## triclinic HfDy2O5 in P-1
r²SCAN results
remark: 4f moments left out
total magnetic moment per atom: 0.00 μB/atom

## triclinic V3Sc2O8 in P-1
r2SCAN+U (on a learned potential's structures, which DFT didn't relax again where its forces were small, with any size correction from that potential's own relaxations) results
interstitial H migration barrier along the lowest-energy path: 1.022 eV